Simulation summary

| Crystal | Case | Method | Remark | Result |
|---|---|---|---|---|
| a-In–Ga–Zn–O with cation ratio In:Ga:Zn = 1:1:2 | O atom (bonded to 1 In and 3 Zn at 1.92 to 2.28 Å), defect-free quenched configuration #2 | r²SCAN with semicore states | such values missed their lab check; a learned potential made the glass | nuclear quadrupole coupling constant C_Q of ¹⁷O -1.79 MHz |
| reaction 1/3 Ru3(CO)12(g) + 2 O2(g) → Ru(s) + 4 CO2(g) | - | r²SCAN+rVV10//rev-vdW-DF2 | this method missed its lab check, putting depositions too far uphill | E_elec(products) − E_elec(reactants) -9.48 eV; free energy of reaction, ΔG_r, at 200 °C and a partial pressure of 1 bar for each gas -10.22 eV; free energy of reaction, ΔG_r, at 300 °C and a partial pressure of 1 bar for each gas -10.39 eV; free energy of reaction, ΔG_r, at 400 °C and a partial pressure of 1 bar for each gas -10.55 eV |
| Σ43 (335)[1-10] symmetric tilt grain boundary in CsCl-type NiAl | - | r²SCAN + Landauer transport | this method missed its lab check on pure metals' clean boundaries; a lower structure may exist; may depend on the cell's size | ASR (area-specific resistance) 0.505 fΩ m²; mean electron reflectivity 34.8 %; conductance per area from the Landauer formula 0.6904 ×10¹⁵ S/m² |
| m-hafnium oxide | interstitial fluorine next to a fluorine-on-oxygen substitution (F_i–F_O), charge 0, on the O site with 3 Hf at 2.04 to 2.14 Å, atom: F with 1 F at 2.21 Å, 3 Hf at 2.24 to 2.47 Å and 7 O at 2.36 to 2.85 Å, part of the defect | r²SCAN ΔSCF | such values missed their lab check, which had only other elements | F 1s core-level binding energy shift relative to substitutional F on the O site in charge state +1 -1.81 eV; F 1s initial-state CLS vs. F_O (q = +1) -1.63 eV; final-state screening term in ΔE_B(F 1s) relative to F_O(q = +1) -0.18 eV |
| amorphous SiO2 with 4.1 OH per nm² | reaction O-H* + Mo(NMe2)4 → O-Mo(NMe2)3* + HNMe2 (Mo(NMe2)4 = tetrakis(dimethylamido)molybdenum), 1.45 nm² cell, gas at 10 Pa | transition-state theory on optB88-vdW//r²SCAN+rVV10 | r2SCAN+rVV10 missed its lab check on sticking probabilities; an upper limit; no saddle was found; one patch of a glass that a learned potential made; the slab has a lower form | lg of the reactive collision probability at the surface at 250 °C 0.0 |
| pristine Mo(110) | reaction Mo(CO)6 → Mo(CO)5* + CO* at a full inhibitor layer of methanesulfonic acid (bound by MeSO3H → CH3SO3* + ½ H2; 5.9 per nm²), surface cell area 1.54 nm², p = 10 Pa | transition-state theory on r²SCAN+rVV10 | not checked against measurements; from a constrained structure, not a true saddle; the final products' energy is unknown; the inhibitors move aside, over an unknown barrier; with estimated vibrations | log10 of net reaction events per site per second at 150 °C, disregarding competing reactions -71.7; log10 of net reaction events per site per second at 250 °C, disregarding competing reactions -58.7; log10 of net reaction events per site per second at 350 °C, disregarding competing reactions -49.8 |
| a Si vacancy near the interface of HfO2/SiO2 on Si0.75Ge0.25(001) strained to Si | 1.7 Å into the Si0.75Ge0.25 from interface 1, the upper (001) face of Si0.75Ge0.25 against SiO2, at a site bonded to 1 Ge + 3 Si | HSE06 | one site in one model | total spin magnetic moment (q = -2) 0.00 Bohr magnetons; shortest Si-Si distance across the vacancy in charge state -2 3.25 angstrom |
| AlAs(110) clean surface | reaction AsH2C(CH3)3(g) → AsHC(CH3)3* + H* (dissociative adsorption; AsHC(CH3)3 goes to the Al atom and H to the As atom) at two bonded surface atoms (bare Al and bare As), surface cell area 1.36 nm² | ωB97M-V//r²SCAN+rVV10 | r2SCAN+rVV10 missed its lab check on barriers | E_a (relative to the adsorbed state) 1.56 eV; transition state energy with respect to the isolated reactants 0.35 eV; reverse barrier height E_b,rev 1.21 eV |